r²SCAN+rVV10 with HSE06 band edges run on cubic TiN(100)/tetragonal BaCu₂O₂(001) (remark: this method failed a lab check: a barrier's change between two metals on one substrate) finished: ΦBn = 0.199 eV, ΦBp = 2.39 eV
r²SCAN+rVV10 with HSE06 band edges run on cubic Ir(100)/tetragonal Sr₃Ti₂O₇(001) (remark: this method failed a lab check: a barrier's change between two metals on one substrate) finished: ΦBn = 0.462 eV, ΦBp = 2.99 eV
r²SCAN with HSE06 band edges run on Al/AlAs(110) Schottky junction (remark: this method failed a lab check: a barrier's change between two contacts on one III–V crystal; this method failed a lab check: a barrier's change between two nitrides or other such compounds on Si or Ge) finished: ΦBn = 0.889 eV, ΦBp = 1.10 eV; vs lab value: Al on AlAs: Schottky barrier for electrons = 0.97 eV (single crystal, film, (100) face, MBE (3x1) surface), Schottky barrier for holes = 1.4 eV
r²SCAN+rVV10 with HSE06 band edges run on cubic Ag(111)/hexagonal LaSeF(0001), lattice match 2 (remark: this method failed a lab check: a barrier's change between two metals on one substrate) finished: ΦBn = -0.0364 eV, ΦBp = 2.48 eV
r²SCAN+rVV10 with HSE06 band edges run on cubic Ni₃Si(110)/cubic ZnGa₂O₄(110) (remark: this method failed a lab check: a barrier's change between two metals on one substrate) finished: ΦBn = 0.969 eV, ΦBp = 3.45 eV
r²SCAN+rVV10 with HSE06 band edges run on rhombohedral PtCoO₂(01-12)/monoclinic ZrO₂(11-1) (remark: this method failed a lab check: a barrier's change between two metals on one substrate) finished: ΦBn = 2.12 eV, ΦBp = 3.09 eV
r²SCAN+rVV10 with HSE06 band edges run on cubic ThN(100)/orthorhombic GeSe(001) (remark: this method failed a lab check: a barrier's change between two metals on one substrate) finished: ΦBn = 0.317 eV, ΦBp = 1.01 eV
r²SCAN+rVV10 with HSE06 band edges run on Nb(110)/YOF(0001) stack finished: ΦBn = 2.27 eV